Ta2PtS4Se2 (C2/m, no. 12) was studied in DFT-LDA (remark: doubtful: it includes the strain energy of another functional's geometry), where its ΔHf equals -0.91 eV/atom.
BiInK2Br6 (R3, no. 146) was studied in DFT-LDA, where its ΔHf equals -1.42 eV/atom.
Within r2SCAN+D3(BJ), Zn3Mg3S2Se2Te2 (P1, no. 1) (remark: doubtful: it includes the strain energy of another functional's geometry) is found to have a ΔHf of -1.04 eV/atom.
ordered PbSe0.75Te0.25 (Cmmm, no. 65) was studied in r2SCAN-L, where its ΔHf equals -0.63 eV/atom.
Ge5Pb3C6 (Cm, no. 8) was studied in optB88-vdW (remark: doubtful: it includes the strain energy of another functional's geometry), where its ΔHf equals 0.67 eV/atom.
Within r2SCAN meta-GGA, Hf2Pt3 (I4/mmm) is found to have a ΔHf of -1.18 eV/atom.
Experimentally, Ga2O3 (β, monoclinic, C2/m) has a formation enthalpy of -1089.1 kJ/mol. Ga2O3 (Pbcn, no. 60) was studied in DFT (PBEsol), where its ΔHf equals -1.88 eV/atom.
Within HSE06 hybrid DFT, Rh2TaW3 (Fmm2, no. 42) is found to have a ΔHf of 0.02 eV/atom.
B2CTe (I-42d) was studied in DFT (PBEsol), where its ΔHf equals 0.44 eV/atom.
When B6P (R-3m) is measured, the formation enthalpy is -129.7 kJ/mol (298 K, from white phosphorus; uncertainty up to 25 kcal/mol; assumed Debye temperature used, vapour equilibrium). Within PET-OMAD-S (machine-learned potential), B6P (R-3m) is found to have a ΔHf of -0.28 eV/atom.
Within r2SCAN meta-GGA, Mg3BN3 (P4/mmm, no. 123) is found to have a ΔHf of -0.99 eV/atom.
Within r2SCAN+SOC, V6B3C (Amm2) is found to have a ΔHf of -0.75 eV/atom.